Crystal & Case & Theory & Remark & Result \\
\hline
amorphous Ga-Zn oxide (Ga:Zn = 1:5) & O atom (bonded to 4 Zn; 2.87 Å from the defect) (the lower in coupling of 2 such) at an O vacancy holding two H (charge +2; as one H on metal and a hydroxyl; the missing O was bonded to 2 Ga and 1 Zn; nearest metals Ga at 1.4 Å, Zn at 1.9 Å, Ga at 2.3 Å, Zn at 3.6 Å and Zn at 3.6 Å) & HSE06 on r²SCAN geometries & such values missed their lab check; a learned potential made the glass; includes a lasting rearrangement of the glass; the sign means little, as η is near 1 & ¹⁷O C_Q -1.85 MHz \\
polar orthorhombic (Pca21) ZrO2 with La on 12.5% of the cation sites and F on 6.25% of the anion sites & stress-free, one quasi-random Zr28La4O60F4 cell, single domain, axis 1 the long one and 3 along the polarization as counted from fluorite & r²SCAN & not checked against measurements & elastic stiffness C$_{44}$ 76 GPa; elastic stiffness C$_{55}$ 67 GPa; elastic stiffness C$_{66}$ 91 GPa \\
extra aluminum atom in a bond-switched, ordinary-density glassy SiO$_{2}$ model & Fermi level at mid-gap & DD-PBE0 on r²SCAN geometries & not checked against measurements; the glass is a bond-switching model & charge state with the lowest formation energy 1 e \\
PH$_{3}$/NiSi(010), clean surface, Pnma setting (b shortest) & coverage 0.89 per nm², reacted: split into PH2 (on Si) and H (on Si), 1 P-H bond opened & r²SCAN+rVV10 & not checked against measurements; the thin slab distorts; the surface is metastable, as it has a lower form; other products may be lower & energy of reactive adsorption from the gas phase, negative for exothermic adsorption -1.98 eV \\